| compound | space group | case | functional | result |
|---|---|---|---|---|
| orthorhombic Bi$_{2}$SiO$_{5}$ | Cmc2$_{1}$ | (310)-oriented surface | the study of adsorption in HSE06 (starting from r2SCAN's structures) | adsorption energy of CO by HSE06 -0.14 eV |
| CoZnSe$_{2}$ | I$\bar{4}$2d | (110)-oriented surface, slab: large | the study of adsorption in HSE06 (starting from r2SCAN+rVV10's structures) | adsorption energy of CO by HSE06 -0.71 eV |
| chalcopyrite InCuS$_{2}$ | - | (110)-oriented surface, slab: large | the study of adsorption in HSE06 (starting from r2SCAN+rVV10's structures) | adsorption energy of CO by HSE06 -0.44 eV |
| chalcopyrite GaCuSe$_{2}$ | I$\bar{4}$2d | (110)-oriented surface, slab: large | the study of adsorption in HSE06 (starting from r2SCAN+rVV10's structures) | adsorption energy of CO by HSE06 -0.47 eV |
| ordered BeGeAs$_{0.5}$P$_{1.5}$ | C2 | (30$\bar{1}$)-oriented surface | the study of adsorption in HSE06 (starting from r2SCAN's structures) | adsorption energy of CO by HSE06 -0.73 eV |
| CuBiO$_{2}$ | P2$_{1}$/m | (100)-oriented surface, slab: large | the study of adsorption in HSE06 (starting from r2SCAN's structures) | adsorption energy of CO by HSE06 -0.96 eV |
| ZnCuLiSiS$_{4}$ | I$\bar{4}$ | (100)-oriented surface, slab: large | the study of adsorption in HSE06 (starting from r2SCAN's structures) | adsorption energy of CO by HSE06 -0.43 eV |
| AlZnSbTe | R3m | (11$\bar{2}$0)-oriented surface, slab: large | the study of adsorption in HSE06 (starting from r2SCAN's structures) | adsorption energy of CO by HSE06 -0.49 eV |
| ScYBaTe$_{4}$ | Pnma | (100)-oriented surface | the study of adsorption in HSE06 (starting from r2SCAN's structures) | adsorption energy of CO by HSE06 -0.55 eV |
| Sr4HfTi2O10 | P21 | (001) surface | the study of adsorption in HSE06 (starting from r2SCAN's structures) | adsorption energy of CO by HSE06 -0.83 eV |
| delafossite GaCuO$_{2}$ | - | (01$\bar{1}$2)-oriented surface, slab: large | the study of adsorption in HSE06 (starting from r2SCAN's structures) | adsorption energy of CO by HSE06 -0.16 eV |
| ZnCu$_{2}$SiSe$_{2}$S$_{2}$ | P$\bar{4}$c2 | (100)-oriented surface, slab: large | the study of adsorption in HSE06 (starting from r2SCAN's structures) | adsorption energy of CO by HSE06 -0.72 eV |
| V4Zn2C3 | P-3m1 | (0001) surface | the study of adsorption in HSE06 (starting from r2SCAN's structures) | adsorption energy of CO by HSE06 -0.31 eV |
| VNi$_{4}$Mg$_{13}$O$_{18}$ | P4/nmm | (001)-oriented surface | the study of adsorption in HSE06 (starting from r2SCAN's structures) | adsorption energy of CO by HSE06 -1.09 eV; adsorption energy of H2O by HSE06 -0.54 eV; adsorption energy of CO less that of H2O by HSE06 -0.55 eV |